Computed values

Compound; Space group; System; Theory; Result
Cu3 S4 V1; #121; -; r2SCAN+rVV10; net spin moment 0.00 μ_B/atom
P2 Ru3 Sc3 Si1; #189; -; r²SCAN; K_0 182 GPa
Ba24Zr5MoO36; P-3; -; r²SCAN; ΔH_f -3.03 eV atom⁻¹
Cd3 S2 Te1; #9; -; HSE06; "calculated E_g^dir 1.69 eV; calculated band gap including spin-orbit coupling 1.57 eV"
Ca7NbSi2N9; P-1; (2-15) surface; r²SCAN; surface energy σ 1.02 J/m2
Hg2Ga(BC4N4)3(CN)4; P3m1; -; HSE06+D3; mean atomic volume 17.5 Å^3/atom
Mn2Fe3Al3; Immm; -; r²SCAN; ΔH_f -0.19 eV atom⁻¹
As1 In1 S4; #82; -; r2SCAN+rVV10; "smallest splitting between the lowest and next conduction bands near the conduction band minimum 1.28 eV; minimum directional electron effective mass 0.69 m_e; effective electron mass m_n* in the direction of largest mass 1.00 m_e; energy separation between the CBM and the opposite-spin conduction band edge 0.00 eV; CB to CB+1 separation ΔE at the CBM k-point 1.44 eV; minimum energy spacing between the highest and second-highest valence bands near the band edge 0.26 eV"
Bi3 Cs4 Tl1; #25; -; r2SCAN+rVV10; calculated bandgap energy 0.00 eV
praseodymium oxysulphide; #164; -; r²SCAN; mean atomic volume 19.2 Å^3/atom
Hf1 N1 Ti1(0001) surface; #164; sites: 2; RPA, on RPBE's structures; adsorption energy of CO in the random phase approximation -2.41 eV
C3A; #139; ion: O, by: vacancy, directions: 3; a learned potential (on structures that it relaxed and DFT didn't); 3D percolation barrier for oxygen vacancy hopping, computed with a machine-learning force field (MLFF) 3.59 eV
SrPtBi2; P4/nmm; -; r2SCAN+rVV10; "mass density 10.33 g/cm3; decomposition energy (negative if stable) 68 meV atom⁻¹; E_coh 3.88 eV atom⁻¹; DOS at E_F 0.46 per eV per atom"
chalcopyrite silver gallium ditelluride; -; -; G0W0@r2SCAN (with r2SCAN's spin-orbit coupling added); calculated ΔE_g (direct minus fundamental, SOC-corrected G0W0) 0.00 eV
Bi4 Fe3 Mn1 O12(102) surface; #1; -; r²SCAN; surface energy σ 0.67 J/m2
Li6Pt2N3; Amm2; -; r²SCAN; "Wulff shape elongation 3.08; Wulff shape flatness 1.03; fraction of the Wulff shape covered by the predominant {hkl} family 45 %; ⟨γ⟩_Wulff 0.67 J/m2; formation energy of a 5 nm nanoparticle -0.369 eV atom⁻¹; sphericity of the equilibrium crystal shape 0.80"
Ti13In3; Amm2; -; r²SCAN; mean atomic volume 18.2 Å^3/atom
Li3UO4; I4/mmm; neutral O vacancy, O-rich; r2SCAN+U; energy of formation 5.84 eV
Ga1 Li1 Mo2 O8; #2; -; r²SCAN; net spin moment 0.00 μ_B/atom
In7CrV8O32; C2/m; -; r²SCAN; ΔH_f -2.30 eV atom⁻¹
V4GaC3; P63/mmc; dilute F solute; r²SCAN; "solution energy of F on the C site -2.24 eV; E_sol(F_C) at the solubility limit 1.75 eV; volume change per F atom substituting for C 5.1 Å^3"
Au7 Hg1; #225; -; GGA-PBEsol; "G 17 GPa; Young's modulus E 49 GPa"
Tl2PbS2; P-3m1; -; r2SCAN+rVV10; "G 15 GPa; Young's modulus E 38 GPa"
Cd2 La2 Zn15(101̄1) surface; #166; -; r²SCAN; surface energy σ 1.14 J/m2